Crystal & Case & Theory & Remark & E°_red (vs. SHE) [V] \\
\hline
aqueous [TiF$_{3}$(OH)$_{2}$]⁻/[TiF$_{3}$(OH)$_{2}$]²⁻ couple & - & r²SCAN-D4/SMD//B3LYP-D4 with no outer waters and a literature proton hydration energy & the same calculation in ωB97M-V/SMD missed its lab check; the method's mean absolute error on like measurements is 0.26 V & -2.01 \\
[Co(C$_{2}$O$_{4}$)(H$_{2}$O)$_{4}$]⁺/⁰ couple in water & ligand, in any protonation state: oxalate & PBE0-D3(BJ)/SMD//B3LYP-D4 with no outer waters and a literature proton hydration energy & the same calculation in ωB97M-V/SMD missed its lab check; the method's mean absolute error on like measurements is 0.38 V & 1.96 \\
cathodic half-reaction [VOCl$_{2}$(OH)(H$_{2}$O)]⁻ + H$_{2}$O + H⁺ + e⁻ → [VCl$_{2}$(OH)$_{2}$(H$_{2}$O)$_{2}$]⁻ in aqueous medium & - & ωB97M-V/SMD//B3LYP-D4 with 12 explicit outer waters & the method's mean absolute error on like measurements is 0.19 V & 0.67 \\
reduction half-reaction [GeF$_{2}$(OH)$_{2}$(H$_{2}$O)$_{2}$] + 2 H⁺ + 2 e⁻ ⇌ [GeF$_{2}$(H$_{2}$O)] + 3 H$_{2}$O in aqueous solution & - & ωB97M-V/SMD//B3LYP-D4 with no outer waters & this method missed its lab check; the method's mean absolute error on like measurements is 0.49 V & 0.06 \\
the aqueous half-reaction [PtCl2(OH)2(H2O)2] + 2 e⁻ ⇌ [PtCl2(OH)2]²⁻ + 2 H2O & - & ωB97M-V/SMD//B3LYP-D4 with 12 explicit outer waters & the method's mean absolute error on like measurements is 0.19 V & 0.73 \\
cathodic half-reaction [WO$_{2}$Cl(OH)$_{2}$(H$_{2}$O)]⁻ + H⁺ + e⁻ → [WOCl(OH)$_{3}$(H$_{2}$O)]⁻ in aqueous medium & - & PBE0-D3(BJ)/SMD//B3LYP-D4 with no outer waters & the same calculation in ωB97M-V/SMD missed its lab check; the method's mean absolute error on like measurements is 0.38 V & -0.48 \\
one-electron reduction of aqueous [WOF(OH)$_{2}$(H$_{2}$O)$_{2}$] to [WF(OH)$_{4}$(H$_{2}$O)]⁻ & - & LC-ωPBE-D3(BJ)/SMD//B3LYP-D4 with no outer waters and a literature proton hydration energy & the same calculation in ωB97M-V/SMD missed its lab check; the method's mean absolute error on like measurements is 0.44 V & -1.26 \\
the aqueous half-reaction [TeOF4(OH)]⁻ + 2 H⁺ + 2 e⁻ ⇌ [TeF4(OH)]⁻ + H2O & - & PBE0-D3(BJ)/SMD//B3LYP-D4 with no outer waters & the same calculation in ωB97M-V/SMD missed its lab check; the method's mean absolute error on like measurements is 0.38 V & 1.28 \\
half-cell reaction [TeOF(OH)$_{4}$]⁻ + 2 H⁺ + 2 e⁻ ⇌ [TeOF(OH)$_{2}$]⁻ + 2 H$_{2}$O (aqueous) & - & DLPNO-CCSD(T)/CBS//B3LYP-D4 plus ωB97M-V/SMD solvation with no outer waters & the same calculation in ωB97M-V/SMD missed its lab check; the method's mean absolute error on like measurements is 0.29 V & 1.04 \\
aqueous half-reaction [As(C6H4O2)(OH)4]⁻ + 2 e⁻ ⇌ [AsO2(C6H4O2)]³⁻ + 2 H2O & ligand, in any protonation state: catecholate & ωB97M-V/SMD//B3LYP-D4 with no outer waters and a literature proton hydration energy & this method missed its lab check; the method's mean absolute error on like measurements is 0.49 V & -0.79 \\
[Ce(SO$_{4}$)(H$_{2}$O)$_{7}$]²⁺/[Ce(SO$_{4}$)(H$_{2}$O)$_{7}$]⁺ redox pair in water & ligand, in any protonation state: sulfate & ωB97M-V/SMD//B3LYP-D4 with no outer waters and a literature proton hydration energy & this method missed its lab check; the method's mean absolute error on like measurements is 0.49 V & 2.30 \\
cathodic half-reaction [WOF$_{3}$(OH)(H$_{2}$O)]⁻ + H⁺ + e⁻ → [WF$_{3}$(OH)$_{2}$(H$_{2}$O)]⁻ in aqueous medium & - & PBE0-D3(BJ)/SMD//B3LYP-D4 with 12 explicit outer waters & the method's mean absolute error on like measurements is 0.19 V; a species may have a lower form & -0.82 \\
aqueous [Cu(C$_{6}$H$_{8}$N$_{3}$O$_{2}$)(H$_{2}$O)$_{4}$]⁺ + e⁻ → [Cu(C$_{6}$H$_{8}$N$_{3}$O$_{2}$)(H$_{2}$O)] + 3 H$_{2}$O & ligand, in any protonation state: L-histidinate & r²SCAN-D4/SMD//B3LYP-D4 with no outer waters and a literature proton hydration energy & the same calculation in ωB97M-V/SMD missed its lab check; the method's mean absolute error on like measurements is 0.26 V & -0.12 \\